crystal	space group	system	theory	remark	result
NaMnF4	P21/c	at 300 K	r2SCAN+U	-	frequency below which heat is carried (50%) 65 cm-1; frequency below which heat is carried (90%) 241 cm-1
Mg(VO)2(PO4)2	P21/c, monoclinic	T = 300 K	r2SCAN+U	-	lattice thermal conductivity 5.9 W/(m K); isotopically pure lattice thermal conductivity 5.9 W/(m K); lattice thermal conductivity in 100 nm grains 4.0 W/(m K); lattice thermal diffusivity 2.5 mm²/s; isochoric heat capacity 2.38 MJ/(m³ K); heat capacity weighted anharmonic linewidth percent of frequency 1.6
TlNbB2O6	Pna21, orthorhombic	-	r2SCAN meta-GGA	-	mean phonon frequency (Tl) 38 cm-1; mean phonon frequency (Nb) 267 cm-1; mean phonon frequency (B) 899 cm-1; mean phonon frequency (O) 488 cm-1
Sr2PtHfO6	C2/m, monoclinic	-	r2SCAN meta-GGA	has imaginary modes	most imaginary phonon frequency -54 cm-1; highest phonon frequency 836 cm-1